DFT results

Q: What does HSE06 give for Li2Ag2TiS4 [C222] (remark: without LO-TO splitting)?
A: The maximum zone-center phonon frequency (no LO-TO splitting) is 435 cm^-1.

Task: estimate the ωB97X result for Br4CdCl2IrRb [C2, no. 5] ((100) in-plane biaxial strain of +2.4%).
Answer: calculated energy gap 8.3 eV